Calculated properties

## CaHF (space group Pmc21)
r2SCAN results
mixing energy relative to CaF2 and CaH2 in the Pnma structure: 23.76 meV/atom